Simulation summary

compound	space group	system	method	result
wurtzite AlN	P63mc	Ca_Al–Li_Al, charge 0, spin 1/2, about C1 symmetry, nucleus: N with 1 N at 1.39 Å, 2 Al at 1.99 to 2.01 Å, 1 Li at 2.04 Å and 1 Ca at 2.48 Å, with the most spin	HSE06	¹⁴N Fermi contact hyperfine constant 17.4 MHz; ¹⁴N dipolar HFCC A_dip (A∥ = A_iso + 2A_dip) 21.5 MHz; local spin population from Voronoi analysis 0.407 electrons; s-orbital spin population in the atom's PAW sphere 0.011 electrons; l = 1 component of the spin population in the atom's PAW sphere 0.274 electrons
hexagonal GaN	-	Cd_Ga, charge 0, spin 1/2, about Cs symmetry, nucleus: N with 3 Ga at 1.94 to 1.95 Å and 1 Cd at 2.26 Å, with the most spin	PBEsol on HSE06 geometries	¹⁴N Fermi contact hyperfine constant 7.83 MHz; ¹⁴N dipolar HFCC A_dip (A∥ = A_iso + 2A_dip) 12.2 MHz; ¹⁴N NQCC 1.12 MHz; local spin population from Voronoi analysis 0.258 electrons
β-Si3N4	P63/m	Bi on Si's site, charge -2, spin 1/2, about Cs symmetry, nucleus: N with 2 Si at 1.67 Å and 1 Bi at 2.17 Å, 2.17 Å from the atom with the most spin	DD-PBE0 on HSE06 geometries	¹⁴N Fermi contact hyperfine constant -1.28 MHz; ¹⁴N dipolar HFCC A_dip (A∥ = A_iso + 2A_dip) 1.18 MHz; ¹⁴N NQCC -1.51 MHz; local spin population from Voronoi analysis 0.015 electrons
h-BN	P63/mmc	Al on B's site next to C on B's site, at the measured lattice, charge 0, spin 1/2, about C1 symmetry, nucleus: N with 1 C at 1.40 Å and 2 B at 1.43 to 1.46 Å, 1.4 Å from the atom with the most spin	HSE06	¹⁴N Fermi contact hyperfine constant -2.24 MHz; ¹⁴N dipolar HFCC A_dip (A∥ = A_iso + 2A_dip) 1.57 MHz; ¹⁴N NQCC 2.06 MHz; η_EFG 0.27; local spin population from Voronoi analysis 0.031 electrons; s-orbital spin population in the atom's PAW sphere -0.001 electrons